Cr replacing Zr in monoclinic ZrO₂ (P2₁/c, no. 14) (charge -2, spin 2, about C1 symmetry) was studied in PBEsol on HSE06 geometries, where its net spin on all the Cr atoms equals 3.58 electrons, its net spin on all the O atoms equals 0.29 electrons and its net spin on all the Zr atoms equals 0.13 electrons.